Task: estimate the TASK result for SrAg$_{5}$ in #191 (remark: not checked against measurements).
Answer: (ρ₀λ)_a, constant mean free path 16.9 ×10⁻¹⁶ Ω m², (ρ₀λ)_c, constant mean free path 8.09 ×10⁻¹⁶ Ω m² and (ρ₀λ)_avg, average over transport directions, constant mean free path 12.4 ×10⁻¹⁶ Ω m²

Task: estimate the r2SCAN + SOC result for Rh$_{3}$Tl$_{2}$S$_{2}$ in #166 (r2SCAN-relaxed structure).
Answer: (ρ₀λ)_a, constant mean free path 20.4 ×10⁻¹⁶ Ω m², (ρ₀λ)_c, constant mean free path 17.4 ×10⁻¹⁶ Ω m² and resistivity-mean free path product ρλ in the constant-λ approximation (from the orientationally averaged conductivity) 19.3 ×10⁻¹⁶ Ω m²

Q: What does r²SCAN give for Zr$_{5}$AgSb$_{3}$ in #193 (r2SCAN-relaxed structure)?
A: The (ρ₀λ)_a, constant mean free path is 40.0 ×10⁻¹⁶ Ω m², the (ρ₀λ)_c, constant mean free path is 15.1 ×10⁻¹⁶ Ω m² and the resistivity-mean free path product ρλ in the constant-λ approximation (from the orientationally averaged conductivity) is 25.8 ×10⁻¹⁶ Ω m².

Task: estimate the LAK result for Ni$_{6}$Si$_{2}$B in #189 (r2SCAN-relaxed structure).
Answer: (ρ₀λ)_a, constant mean free path 15.7 ×10⁻¹⁶ Ω m², (ρ₀λ)_c, constant mean free path 7.60 ×10⁻¹⁶ Ω m² and resistivity-mean free path product ρλ in the constant-λ approximation (from the orientationally averaged conductivity) 11.6 ×10⁻¹⁶ Ω m²

Task: estimate the r²SCAN result for RbAg5Se3 in P4/nbm (r2SCAN structure) (remark: its Fermi surface is small, so slight doping could change this greatly).
Answer: (ρ₀λ)_a, constant mean free path 375 ×10⁻¹⁶ Ω m², (ρ₀λ)_c, constant mean free path 791 ×10⁻¹⁶ Ω m² and resistivity-mean free path product ρλ in the constant-λ approximation (from the orientationally averaged conductivity) 455 ×10⁻¹⁶ Ω m²

Task: estimate the r2SCAN + SOC result for LuB$_{12}$ in #225 (r2SCAN-relaxed structure).
Answer: ρ₀λ product (constant mean free path approximation) 18.4 ×10⁻¹⁶ Ω m²

Task: estimate the r2SCAN + SOC result for BaMg2Si2 in I4/mmm (r2SCAN structure).
Answer: (ρ₀λ)_a, constant mean free path 59.7 ×10⁻¹⁶ Ω m², (ρ₀λ)_c, constant mean free path 78.3 ×10⁻¹⁶ Ω m² and resistivity-mean free path product ρλ in the constant-λ approximation (from the orientationally averaged conductivity) 64.8 ×10⁻¹⁶ Ω m²

Task: estimate the PBEsol result for Ag$_{2}$ScAl in #225 (r2SCAN-relaxed structure).
Answer: ρ₀λ product (constant mean free path approximation) 13.7 ×10⁻¹⁶ Ω m²

Q: What does LAK give for MgAg2Zn in Fm-3m (r2SCAN structure)?
A: The ρ₀λ product (constant mean free path approximation) is 8.79 ×10⁻¹⁶ Ω m².

Task: estimate the r2SCAN + SOC result for Ca5Ge3 in I4/mcm (r2SCAN structure) (remark: the structure isn't fully relaxed; its Fermi surface is small, so slight doping could change this greatly).
Answer: (ρ₀λ)_a, constant mean free path 186 ×10⁻¹⁶ Ω m², (ρ₀λ)_c, constant mean free path 155 ×10⁻¹⁶ Ω m² and resistivity-mean free path product ρλ in the constant-λ approximation (from the orientationally averaged conductivity) 174 ×10⁻¹⁶ Ω m²

Q: What does PBEsol give for MgCu2-type YNi$_{2}$ (r2SCAN-relaxed structure)?
A: The ρ₀λ product (constant mean free path approximation) is 22.2 ×10⁻¹⁶ Ω m².

Q: What does LAK give for SrZnSb$_{2}$ in #62 (r2SCAN-optimized geometry with lattice parameters b < c < a) (remark: without dispersion, so weakly bound layers or chains may lie too far apart; its Fermi surface is small, so slight doping could change this greatly)?
A: The (ρ₀λ)_a, constant mean free path is 393 ×10⁻¹⁶ Ω m², the product of bulk resistivity and electron mean free path for current along b, with constant mean free path is 333 ×10⁻¹⁶ Ω m², the (ρ₀λ)_c, constant mean free path is 382 ×10⁻¹⁶ Ω m² and the resistivity-mean free path product ρλ in the constant-λ approximation (from the orientationally averaged conductivity) is 367 ×10⁻¹⁶ Ω m².